Crystal & Space group & System & Functional & Remark & Result \\
\hline
La$_3$Ir$_2$Ga$_2$ & Pbcm, No. 57 & 193Ir Mössbauer spectrum & r²SCAN & - & Ir Mössbauer ΔE$_Q$ 6.19 mm/s; principal EFG component V$_{zz}$ at the Ir site 39.7 ×10²¹ V/m²; Ir quadrupolar asymmetry parameter η$_Q$ 0.26 \\
Ba$_2$ZrTiO$_6$ & Fm$\bar{3}$m, No. 225 & La at the Ba position, defect formation energy minimized over growth conditions & r²SCAN with HSE06 band edges & further charges may be stable & formation energy with the Fermi level at midgap -1.06 eV \\
Sr4Ta2O9 & P63/m & W on Ta's site & HSE06 & - & (2-/3-) level relative to the valence band maximum 5.66 eV; (2-/3-) level's depth below the conduction band minimum 0.23 eV \\
Mn2Ni3Pt2 & C2/m & - & r²SCAN+SOC & - & orbital moment μ$_L$ of Mn for b-axis magnetisation 0.035 μB; orbital moment μ$_L$ of Pt for b-axis magnetisation 0.009 μB; μ$_{orb}$ of Mn (spins ∥ [1 0 0.03]) 0.030 μB; μ$_{orb}$ of Pt (spins ∥ [1 0 0.03]) 0.035 μB \\
WFe$_2$B$_4$ & Immm, No. 71 & - & r²SCAN+SOC & - & μ$_{orb}$ of Fe (spins ∥ [0 1 −0.12]) 0.039 μB \\
Cr$_2$AlB$_2$ MAB phase & - & - & r²SCAN & - & 3d-projected local density of states at the Fermi level per eV per chromium atom 0.29; 3p-projected local density of states at the Fermi level per eV per aluminum atom 0.016; 2p-projected local density of states at the Fermi level per eV per boron atom 0.021 \\
Bi$_4$As$_2$S$_3$ & P$\bar{3}$m1, No. 164 & - & r²SCAN+rVV10 and r²SCAN & - & electron Fröhlich coupling constant 0.655; conduction-band polaron binding energy 9.8 meV; polaron effective mass m*$_p$ (electron) 0.15 mₑ \\
RhPdAuSn & Pmmm, No. 47 & - & r²SCAN & - & principal EFG component V$_{zz}$ at the Au site -17.2 ×10²¹ V/m²; Au quadrupolar asymmetry parameter η$_Q$ 0.34; magnitude of C$_Q$(Au) 227 MHz; highest ν$_{NQR}$(Au) 116 MHz \\